{"formula": "TiNi2Si", "sg": "P63/mmc", "xc": "PET-OMat-S (machine-learned potential)", "atomic volume [Å³ per atom]": 12.6}
{"formula": "Zr2SiAsTe2", "sg": "P-4m2", "case": "+2.25% biaxial strain in the (001) plane", "xc": "rVV10", "average DOS within approximately ±0.2 eV of the Fermi level [states/eV per atom]": 0.261, "strain energy [meV/atom]": 10.88, "mean in-plane normal stress in the tension-positive convention [GPa]": 3.135}
{"formula": "Ga3AlBP5", "sg": "Imm2", "xc": "PBEsol", "CBM effective mass [m_e]": 0.40}
{"formula": "Zr3Ti3Te4", "sg": "Amm2", "xc": "HSE06+D3(BJ)", "computed Eg [eV]": 0.00}
{"formula": "ZnGa3Ge4", "sg": "Imm2", "xc": "PBEsol", "lowest q = 0 optical phonon frequency ν_opt (minus sign if imaginary) [cm-1]": -35.78}
{"formula": "Ba2ScAsS2O4", "sg": "I4/mmm", "xc": "PBEsol", "remark": "doubtful: the cell and its end members may not have kept one structure", "energy of mixing ΔE_mix (reference states: Ba2ScAsO6 and Ba2ScAsS6, both in space group Fm-3m) [meV/atom]": 245.0}
{"formula": "Al3NP2", "sg": "P3m1", "case": "-2% biaxial strain in the (0001) plane", "xc": "HSE06", "a [Å]": 3.533, "c [Å]": 9.044, "theoretical density [g/cm^3]": 2.665, "average distance from each atom to its closest neighbor [Å]": 2.111, "shortest bond length from Al to its first coordination sphere [Å]": 1.889, "distance from aluminum to the furthest atom in its first coordination sphere [Å]": 2.341}
{"formula": "ordered Mg0.75Zn0.25O", "sg": "Cmmm", "case": "-1% biaxial strain in the (001) plane", "xc": "PET-MAD-S 1.6 (machine-learned potential)", "atomic volume [Å³ per atom]": 9.2}